Simulation summary

We ran ωB97M-V//ωB97X-D3(BJ) on gaseous YI (name: yttrium monoiodide) and found that its ground-state spin multiplicity is 1.
We ran ωB97M-V//ωB97X-D3(BJ) on gaseous SnClBr (name: bromochlorotin) and found that its ground-state spin multiplicity is 1.
We ran ωB97M-V//ωB97X-D3(BJ) on gaseous ZrCl(OH)⁻ (anion of: chloro(hydroxo)zirconium) and found that its ground-state spin multiplicity is 2.
We ran ωB97M-V//ωB97X-D3(BJ) on gaseous WHF2⁺ (cation of: difluorohydridotungsten) and found that its ground-state spin multiplicity is 3.